DFT results

Zr replacing Ca (next to 8 In, 3 Pt and 2 Sn) in Ca2Pt2In3Sn (space group Cm, no. 8) (1 in every 8 substituted) was studied in r²SCAN, where its lattice constant a equals 10.62 Å, its lattice constant b equals 4.420 Å, its lattice constant c equals 7.598 Å, its mean distance from the doped site to its 13 nearest neighbours equals 3.280 Å and its change in volume per atom equals -1.530 %.

HfTiSe2Te2 (space group Cm, no. 8) was studied in HSE06+D3(BJ), where its calculated band gap equals 0.0 eV.

Within PBEsol, Si replacing Ga in Ir3Ga2Al (space group P4/mmm, no. 123) (1 in every 8 substituted) (remark: doubtful: the average over energy may be far from the value at the Fermi level itself, and can even change the other way) is found to have a density of states within about 0.4 eV of the Fermi level of 0.281 states/eV per atom.

Within HSE03+SOC, the Pd2AuGa2(100) surface (space group P4/mbm, no. 127) (t_film = 10.7 Å) (remark: doubtful: it includes the strain energy of another functional's geometry) is found to have a surface energy of 1.4 J/m².

the Hf4ZrRh(110) surface (space group P4/mmm, no. 123) (t_film = 6.8 Å) was studied in r²SCAN, where its calculated band gap equals 0.0 eV.

S replacing Cl in a sheet of MnSn2O2Cl2 (1 in every 10 substituted) was studied in r²SCAN (remark: not the ground state), where its net spin moment of the cell equals 24 μB and its largest spin moment on one atom equals 4.315 μB.

Within HSE06, the TaNb6(100) surface (space group I4/mmm, no. 139) (t_film = 6.5 Å) (remark: doubtful: the cells may differ in a second way, such as a distortion that only some of them made, so their differences needn't come from the stated change) is found to have a density of states within about 0.2 eV of the Fermi level of 0.908 states/eV per atom.

Within r²SCAN, neutral O in an interstitial position in La3Au2Ag3 (space group P-62m, no. 189) (24-atom simulation cell) is found to have a density of states within about 0.4 eV of the Fermi level of 0.672 states/eV per atom.

A neutral Se-site vacancy in CuSeO4 (space group C2/c, no. 15) (36-atom simulation cell) was studied in r2SCAN+D4, where its net spin moment of the cell equals 4 μB and its largest spin moment on one atom equals 0.694 μB.

A neutral O-site vacancy (site 4 of 4) in TeSO4 (space group Cc, no. 9) (24-atom simulation cell) was studied in HSE06, where its mean outward shift of the defect site's first shell of neighbours equals -0.068 Å and its largest shift of a host atom equals 0.310 Å.

BaVAsO6 (space group P312) was studied in HISS, where its calculated smallest direct gap equals 3.649 eV and its hole mass (harmonic mean over directions) equals 2.155 m_e.

Within MACE-MPA-0 (machine-learned potential), a neutral Sb-site vacancy (site 2 of 3) in GaBPSb (space group Cm, no. 8) (24-atom supercell, referenced to the pure elements) is found to have a formation energy of 1.0 eV.

A freestanding sheet of SnTeS4 (space group Pmn21, no. 31) (4-layer stack) was studied in LDA (remark: doubtful), where its ionization energy equals 5.9 eV.

Hf replacing La in La2Cu2O5 (space group P42/m, no. 84) (1 in every 8 substituted) was studied in PET-OMat-S (machine-learned potential), where its substitution energy equals -0.1 eV.

the TiNb2Mo(110) surface (space group Fm-3m, no. 225) (t_film = 11.3 Å) was studied in PET-OMAD-S (machine-learned potential), where its surface energy equals 2.2 J/m².

Within r²SCAN, the Ba2SrS3(001) surface (space group Immm, no. 71) (t_film = 13.2 Å) is found to have a surface energy of 0.7 J/m².